Fe2Co4AlIn (#129) by MS-PBEl (remark: doubtful: it includes the strain energy of another functional's geometry) → ΔEf -0.2 eV per atom
H4SnNCl3 (#146) by DFT-HSE06 → ΔEf -0.8 eV per atom
Nb2Ir2GaBi (I-42d) by MACE-MPA-0 (machine-learned potential) → Hill shear modulus 57.30 GPa, aggregate Young's modulus Y (VRH) 152.2 GPa, elastic stiffness c11 208.4 GPa, elastic stiffness c12 119.2 GPa, elastic stiffness c13 115.0 GPa, elastic stiffness c33 214.8 GPa
Nb2WReS8 (Pmm2), Pmm2 order with 0% unlike pairs by r²SCAN+rVV10 → average DOS within approximately ±0.4 eV of the Fermi level 0.447 states/eV per atom
distrontium silicate (#139) by DFT-PBEsol (remark: without LO-TO splitting) → highest Γ-point phonon frequency 611 cm⁻¹
HfZr3O8 (P1), -0.75% biaxial strain in the (001) plane by r²SCAN+rVV10 (remark: doubtful) → CBM effective mass 1.90 m0
ordered Zr0.8Ti0.2N (#166) by r²SCAN+rVV10 (remark: doubtful: it includes the strain energy of another functional's geometry) → ΔEf -2.0 eV per atom
ZrTaRu2 (#123) by DFT-r2SCAN → cell parameter a 3.152 Å, lattice parameter c 6.648 Å, calculated density 11.92 g/cm³, ⟨dNN⟩ 2.750 Å, d_min(Ru–first shell) 2.718 Å, longest Ru–neighbour distance in the first coordination sphere 3.538 Å
Lu3CAs (#63) by DFT-HSE06 → average DOS within approximately ±0.2 eV of the Fermi level 0.442 states/eV per atom
A15 triniobium aluminide, under uniaxial strain of -0.5% in the [001] direction by HISS → average DOS within approximately ±0.2 eV of the Fermi level 0.848 states/eV per atom, E(ε) − E(0) -1.642 meV/atom, uniaxial tensile stress (negative in compression) 2.887 GPa
Rh3Cd2In (P4/mmm) by SevenNet-0 (machine-learned potential) → softest optical mode frequency at q = 0 (negative if unstable) 80.34 cm⁻¹
CaAl2As2 (#166), under +1.8% shear between [1-100] and [11-20] by CAM-B3LYP → computed Eg^dir 4.104 eV
NbCo4Pt (#216), +1.5% biaxial strain parallel to (001) by DFT-PBEsol → calculated density 11.88 g/cm³, ⟨dNN⟩ 2.456 Å, d_min(Co–first shell) 2.325 Å, longest Co–neighbour distance in the first coordination sphere 2.383 Å, strain perpendicular to the (001) plane -1.277 %
TaRuCoGa (#111) by SOGGA → average DOS within approximately ±0.4 eV of the Fermi level 0.514 states/eV per atom, spin polarization near the Fermi level 20.21 %, maximum local spin moment 0.914 μ_B
LiRhSe2 (#164), external pressure of 8 GPa by PBE0 → computed Eg^dir 2.210 eV
Fe6InGe (#123) by DFT-r2SCAN → magnetization M 1.9 μB per atom
Hf5TaGeC3 (#156) by DFT-r2SCAN → calculated density 12.21 g/cm³, ⟨dNN⟩ 2.344 Å, cell parameter a 3.230 Å, lattice parameter c 17.80 Å, average distance from the Ge site to its 6 nearest neighbors 2.869 Å
ZrCoNi6 (#123) by MACE-MPA-0 (machine-learned potential) → bulk elastic modulus 188 GPa
Ag2IrBr6 (#225), fixed K2IrBr6 cell by DFT-HSE06 → computed band gap Eg 0.0 eV
CrAu4Mg3 (#139) by SevenNet-l3i5 (machine-learned potential) (remark: not the ground state; doubtful: it relaxed to a cell whose proportions differ from the given one's by over 8%) → V/N 18 A^3/atom
LiFeSe2 (#141) by DFT-PBEsol → calculated density 5.430 g/cm³, ⟨dNN⟩ 2.416 Å, cell parameter a 5.047 Å, lattice parameter c 10.60 Å, average distance from the Se site to its 6 nearest neighbors 2.576 Å
Ru3Co2Al5 (R-3m) by DFT-PBEsol → V/N 12 A^3/atom
Sr3ZnBi2O9 (#164) by DFT-PBEsol → average DOS within approximately ±0.4 eV of the Fermi level 0.303 states/eV per atom
Ti2NbMo5 (#123) by PET-OMAD-S (machine-learned potential) → V/N 16 A^3/atom
C23H12F3NO6Se4 (#2) by rVV10 → harmonic mean of the directional hole effective masses 2.898 m0, Hill shear modulus 4.91 GPa, aggregate Young's modulus Y (VRH) 13.17 GPa, Poisson's ratio (Hill) 0.342
InGa6P5As2 (R3m) by vdW-DF-C09 → harmonic mean of the directional hole effective masses 0.228 m0
Sc3As2Se (#194) by SCAN+rVV10 → average DOS within approximately ±0.4 eV of the Fermi level 0.311 states/eV per atom
Cd4ZnS4Te (#44) by PET-OMAD-S (machine-learned potential) → Hill shear modulus 11.69 GPa, aggregate Young's modulus Y (VRH) 32.84 GPa, Poisson's ratio (Hill) 0.405, longitudinal sound velocity vl (polycrystalline) 3.792 km/s, polycrystalline transverse sound velocity 1.518 km/s, θD from elastic constants 174.5 K
YGa3N4 (#25) by DFT-HSE06 → computed band gap Eg 2.5 eV
RuPd3Ir2Si3 (Cm) by DFT-PBEsol → average DOS within approximately ±0.4 eV of the Fermi level 0.680 states/eV per atom, energy relative to the ordered Amm2 structure 0.981 meV/atom
KHgN3O6 (R3) by DFT (LDA) (remark: doubtful) → harmonic mean of the directional hole effective masses 1.413 m0
InAlWO6 (P-31c), +2.4% biaxial strain in the (11-20) plane by DFT-PBEsol → E(ε) − E(0) 10.56 meV/atom, mean in-plane stress (negative in compression) 6.505 GPa